Computed values

amorphous ZrO2 between TiN(001) electrodes with 5.2 more O per nm², Zr atom (bonded to 7 O at 2.06 to 2.34 Å and 1 N at 2.64 Å; 2.5 Å into the amorphous ZrO2 from the electrode's outer plane) in a stack
functional: r²SCAN ΔSCF
remark: atoms' shifts narrowly missed their lab check; one small model of the interface; the shift's zero is unsure by a few tenths of an eV
zirconium 3d binding energy minus its average over the amorphous ZrO2 region 3 to 5.5 Å away from the metal: -0.15 eV

Si [Fd-3m], ordered alloy formed by replacing 1 out of every 8 Si atoms with C, charge-neutral Si7C cell with P-43m symmetry, sheared on the (111) plane in the [11-2] direction, remaining stresses relaxed to zero
functional: r2SCAN
relative change in shear-plane spacing at 1.4% shear strain: 0.0 %
relative change in shear-plane spacing at 3.5% shear strain: 0.0 %
relative change in shear-plane spacing at 7% shear strain: 0.1 %
relative change in shear-plane spacing at 10.5% shear strain: 0.1 %
relative change in shear-plane spacing at 14% shear strain: 0.1 %
relative change in shear-plane spacing at 17.5% shear strain: 0.1 %

HCOOH adsorbed on the clean β-Ga2O3(010) surface, not dissociated, surface concentration 0.73E14 cm-2
functional: HSE06-D3//r²SCAN+rVV10
remark: the surface is metastable, as it has a lower form; at best metastable, as a reacted form is lower in r2SCAN+rVV10; a bond of the surface opens
Ead (negative values indicate attraction to the surface): -2.19 eV

α-cristobalite SiO2(101) with 4.9 single silanols per nm², N atom (in C6H19HfN4; bonded to 2 C and Hf; one of 2 alike) of the adsorbed product of the step O-Hf(NEtMe)3* + N2H4 → O-Hf(NEtMe)2(NHNH2)* + HNEtMe (earlier: Hf(NEtMe)4 binds at O-H and loses NEtMe as HNEtMe), coverage 0.61 per nm²
functional: HSE06 ΔSCF on r²SCAN+rVV10 geometries
remark: not checked against measurements; the product may have lower forms
change in N 1s binding energy from its value for N bonded to 2 C and one Hf in tetrakis(ethylmethylamido)hafnium(IV) vapour: 0.23 eV

step in which adsorbed CH2C(C)C(CH2)CH2 and adsorbed O react to give adsorbed CH2C(C)C(CH)CH2 and adsorbed OH on Ru(10-15)
functional: rev-vdW-DF2
remark: not checked against measurements
energy change of the surface reaction, each species adsorbed on its own: 0.17 eV

amorphous InGaZnO4, Ga atom (with a share of the trapped electrons; neighbours O at 1.88, 1.88, 1.90, 2.07 and 2.09 Å; nearest metal In at 2.93 Å; 2.24 Å from the defect) at an O vacancy (charge 0; the missing O was bonded to 3 In and 1 Ga; nearest metals In at 1.7 Å, In at 2.2 Å, Ga at 2.2 Å, In at 2.3 Å and Ga at 3.5 Å)
functional: r2SCAN
remark: a learned potential made the glass; it may ionize in a larger cell
Δns in the atomic sphere relative to the same atom without the defect: 0.05

PhSH adsorbed on hydroxylated α-Al2O3(0001), with 15.3 bridging OH per nm², coverage 0.73 per nm², intact
functional: RPBE-D3//r²SCAN+rVV10
remark: not checked against measurements
Ead (negative values indicate attraction to the surface): -0.80 eV

(CH3)2NNH2 adsorbed on Mo(110) precovered with 1.8 CH2CHCHCH2 per nm², 1.12 nm² cell
functional: r²SCAN+rVV10//rev-vdW-DF2
remark: the same calculation in rev-vdW-DF2 missed its lab check on clean surfaces
adsorption energy, with more negative values meaning stronger binding: -1.54 eV
coverage-induced change in adsorption energy from the clean surface (positive if weaker): 0.43 eV

amorphous HfO2 with 6.7 OH per nm², reaction MoO2Cl2 → MoO2Cl* + Cl*, 1.19 nm² cell, gas at 10 Pa
functional: transition-state theory on HSE06-D3(BJ)//r²SCAN+rVV10
remark: r2SCAN+rVV10 missed its lab check on sticking probabilities; a higher saddle may lie on the way; one patch of a glass that a learned potential made; other bonds change too; the product can fall back, so it assumes a further step that takes 1 s; the saddle may be that of another motion
lg(r_net / s⁻¹) per site, competing pathways excluded, T = 150 °C: 2.0
lg(r_net / s⁻¹) per site, competing pathways excluded, T = 250 °C: 1.7
lg(r_net / s⁻¹) per site, competing pathways excluded, T = 350 °C: 1.3
lg(r_net / s⁻¹) per site, competing pathways excluded, T = 450 °C: -0.4

a-Si3N4 with an areal density of 4.3 per nm² for NH2 and 4.3 per nm² for NH, (tert-butyl)(dimethylamino)dimethylsilane adsorbed, 10 Pa gas pressure, 1.16 nm² cell
functional: transition-state theory on rev-vdW-DF2//r²SCAN+rVV10
remark: not checked against measurements; one patch of a glass that a learned potential made; the slab has a lower form
log10 of the equilibrium fractional coverage by the intact molecule at 250 °C, ignoring reactions: -9.2

clean Pt(111), one impact of a neutral 6.8 eV Xe atom, incidence angle 45° from the surface normal, impact parameters 1.59 and 1.69 Å to two top-layer Pt atoms, slab at 0 K, depth measured from the topmost host atom, positive inward
functional: r²SCAN molecular dynamics
remark: one trajectory, not a mean
total kinetic energy of the slab atoms after 1.3 fs: 0.00 eV
total kinetic energy of the slab atoms after 24 fs: 0.00 eV
total kinetic energy of the slab atoms after 44.4 fs: 0.00 eV
total kinetic energy of the slab atoms after 64.9 fs: 0.00 eV
total kinetic energy of the slab atoms after 85.8 fs: 0.02 eV
total kinetic energy of the slab atoms after 108.6 fs: 0.26 eV

gaseous TiMeF, name: fluoro(methyl)titanium
functional: PBE0-D3(BJ)//ωB97X-D3(BJ)
remark: the singlet is spin-contaminated, so the true gap is probably about twice this
electronic energy of the singlet state with respect to the triplet state: 0.39 eV

reaction 5 CoSi(s) + Co(CO)4(g) → 3 Co2Si(s) + 2 SiO2(s) + 4 C(s)
functional: RPBE//rev-vdW-DF2
remark: this method missed its lab check, putting depositions too far uphill
ZPE-uncorrected reaction energy (electronic energies only): -7.82 eV
Gibbs reaction energy at 200 °C, all gases at 1 bar each: -6.01 eV
Gibbs reaction energy at 300 °C, all gases at 1 bar each: -5.66 eV
Gibbs reaction energy at 400 °C, all gases at 1 bar each: -5.31 eV

dissociative attachment of a free electron to PdO(OH) (gas phase, products Pd(OH)⁻ and O)
functional: CCSD(T)//ωB97X-D3(BJ)
remark: not checked against measurements
reaction threshold energy from thermochemistry at 0 K: 1.33 eV

clean TiN(100), surface N atom (bonded to 5 Ti, and to Al of the adsorbate; 0.1 Å above the adsorbate-free surface's top heavy atom) beside intact adsorbed AlMe2(OiPr), adsorbed at a surface density of 0.86 × 10¹⁴ per cm²
functional: r²SCAN ΔSCF on r²SCAN+rVV10 geometries
remark: its lab check passed, but had no case like this
N 1s binding energy (referenced to the Fermi level, calibrated to one measured line): 397.15 eV
N 1s chemical shift referenced to the substrate's own N 1s line: -0.07 eV
N 1s CLS in the initial-state approximation, relative to the substrate peak: -0.20 eV
final-state relaxation term in BE(N 1s) − BE(substrate N 1s): 0.13 eV